Calculated properties

r2SCAN meta-GGA gives Na2LiRh3O6 in C2/m, no. 12 a cell length a of 5.364 Å, a b of 9.284 Å and a lattice constant c of 5.301 Å. DFT (PBE) gives aluminum replacing tin (Al_Sn) (site 2 of 3) in YNb6Sn6 in P6/mmm, no. 191 (4.17% Al-doped) a cell length a of 5.788 Å, a lattice constant c of 9.615 Å, an average distance from the dopant site to its 6 nearest neighbors of 2.907 Å and a relative change in volume per atom of -0.253 %.